{"compound": "Si at the Σ7 (321)[-111] symmetric tilt grain boundary in fcc Cu", "system": "substituting on the most open Cu site, one solute atom per 0.96 nm²", "method": "r²SCAN", "remark": "this method missed its lab check", "ΔE_seg (bulk Cu substitutional reference, negative = exothermic segregation) [eV]": 0.12}
{"compound": "Pd-segregated Cu(001)/TiN(001) coincidence interface", "system": "substitutional at the most loosely packed Cu site, 0.83 nm² per solute, 13:9 supercell matching, rotation 33.7°, in-plane strain in TiN of 1.5% and 1.5%", "method": "r²SCAN", "remark": "not checked against measurements; an idealized interface, with no sites tried inside the TiN", "ΔE_seg (bulk Cu substitutional reference, negative = exothermic segregation) [eV]": -0.39}